Compound	Symmetry	Case	Functional	Remark	Energy relative to the wurtzite structure [meV/atom]
WC-type NbN	P-6m2	-	LDA (VWN)	doubtful: it includes the strain energy of another functional's geometry	-474.8
zincblende cadmium sulfide	#216	-	SevenNet-0 (machine-learned potential)	doubtful: it includes the strain energy of another functional's geometry	1.08
InN	P-6m2	started as WC type	r²SCAN+D3(BJ)	doubtful: it includes the strain energy of another functional's geometry	555.9
rocksalt gallium nitride	#225	-	LAK	-	527.8